DFT results

InGaZnO4 in the amorphous state, Ga atom (bonded to 4 O; 3.67 Å from the defect) at interstitial H (charge +1; as a hydroxyl; nearest metals Ga at 2.6 Å, In at 2.6 Å, Zn at 2.6 Å, Zn at 2.9 Å and Ga at 3.2 Å) by r²SCAN (remark: not checked against measurements; a learned potential made the glass; includes a lasting rearrangement of the glass; without the cell's charged background, about 0.2 eV higher per unit of positive charge; with the core hole its sign may differ) -> initial-state Ga 1s binding-energy shift (relative to its element's mean in the defect-free film) -0.07 eV, initial-state Ga 1s binding-energy shift (relative to the same atom without the defect) -0.21 eV
Ga2O3 in the amorphous state, Ga atom (bonded to 4 O; 3.79 Å from the defect) at interstitial H (charge -1; as a hydroxyl; nearest metals Ga at 2.0 Å, Ga at 2.5 Å, Ga at 2.5 Å, Ga at 3.1 Å and Ga at 3.7 Å) by r²SCAN (remark: not checked against measurements; a learned potential made the glass; metals trap two of the electrons, and in HSE06 such forms are almost never as stable as charge +1; without the cell's charged background, about 0.2 eV higher per unit of positive charge; with the core hole its sign may differ) -> initial-state Ga 1s binding-energy shift (relative to its element's mean in the defect-free film) -0.30 eV, initial-state Ga 1s binding-energy shift (relative to the same atom without the defect) 0.06 eV